Calculated properties

Task: estimate the LAK result for a neutral Sn-on-Si antisite in ordered Sn₀.₅Si₀.₅O₂ (space group Cmmm) (vs. pure elements, 24 atoms/cell) (remark: doubtful: it includes the strain energy of another functional's geometry).
Answer: E_form 2.5 eV

Q: What does PBEsol give for the (001) surface of monoclinic GaAlO3 (space group C2/m) (11.1 Å film)?
A: The ionisation energy is 6.7 eV.

Q: What does PBE+D3(BJ) give for a neutral S-on-Se antisite (site 1 of 2) in WSSe (space group P-6m2) (36-atom cell, from the pure elements)?
A: The E_form is -0.6 eV.

Task: estimate the PBE+D3(BJ) result for a Cl dopant on a S site (next to 3 Ta) in WTaS₄ (space group P-6m2) (sublattice concentration 1/16).
Answer: length of lattice vector a 3.222 angstrom, unit-cell parameter c 12.09 angstrom, average bond length at the dopant site (3 nearest neighbors) 2.538 angstrom and relative change in volume per atom 0.238 %

Q: What does PET-OMat-S (machine-learned potential) give for ScLi₃ (space group Pm-3m)?
A: The average volume per atom is 21 A^3/atom.

In experiments on Lu (P63/mmc), the work function is 3.14 eV (thermionic).
Task: estimate the r2SCAN result for the (0001) surface of Lu (space group P63/mmc) (21.9 Å film).
Answer: vacuum work function 3.5 eV

Task: estimate the r2SCAN result for a neutral Al-site vacancy in AlB2-type Al₂Th (Al-rich environment, 36 atoms per supercell).
Answer: E_form 2.0 eV

Task: estimate the PBEsol result for In2AlNP2 (space group P3m1) (remark: without LO-TO splitting).
Answer: highest phonon wavenumber at q = 0 (without LO–TO splitting) 508 1/cm